{"compound": "tetragonal SrTiO3", "space_group": "I4/mcm, No. 140", "system": "+3% shear strain between [110] and [001]", "method": "PBEsol", "total energy per atom referenced to zero strain [meV per atom]": 3.258, "shear component of the stress tensor [GPa]": 3.109}
{"compound": "C54 TiSi2", "space_group": "Fddd", "system": "-2% uniaxial strain along [001]", "method": "PET-OMAD-S (machine-learned potential)", "total energy per atom referenced to zero strain [meV per atom]": 6.539, "σ (uniaxial, tension positive) [GPa]": -7.828}
{"compound": "hexagonal YScO3", "space_group": "P6_3/mmc, No. 194", "system": "+3% biaxial strain in the (0001) plane", "method": "PET-OMat-S+D3(BJ) (machine-learned potential)", "total energy per atom referenced to zero strain [meV per atom]": 19.35, "average of the two in-plane principal stresses (tension taken as positive) [GPa]": 7.236}
{"compound": "rhombohedral ordered AlAs0.5Sb0.5", "space_group": "R3m, No. 160", "system": "-1.5% biaxial strain in the (0001) plane", "method": "PBE+D3", "total energy per atom referenced to zero strain [meV per atom]": 4.972, "average of the two in-plane principal stresses (tension taken as positive) [GPa]": -2.054}
{"compound": "galena (PbS)", "space_group": "Fm-3m, No. 225", "system": "-1.2% uniaxial strain along [001]", "method": "revPBE", "total energy per atom referenced to zero strain [meV per atom]": 1.444, "σ (uniaxial, tension positive) [GPa]": -1.412}
{"compound": "triclinic Ge2SnSiO8", "space_group": "P1, No. 1", "system": "-2.25% biaxial strain in the (001) plane, other dimensions held", "method": "PBEsol", "total energy per atom referenced to zero strain [meV per atom]": 3.101, "average of the two in-plane principal stresses (tension taken as positive) [GPa]": -1.331}
{"compound": "rhombohedral KNbO3", "space_group": "R3m, No. 160", "system": "+1.6% biaxial strain in the (0001) plane, other dimensions held", "method": "LDA", "total energy per atom referenced to zero strain [meV per atom]": 7.925, "average of the two in-plane principal stresses (tension taken as positive) [GPa]": 5.921}
{"compound": "hexagonal RbCa4AsO3", "space_group": "P-6m2, No. 187", "system": "+0.8% uniaxial strain along [0001]", "method": "PBE", "total energy per atom referenced to zero strain [meV per atom]": 0.148, "σ (uniaxial, tension positive) [GPa]": 0.343}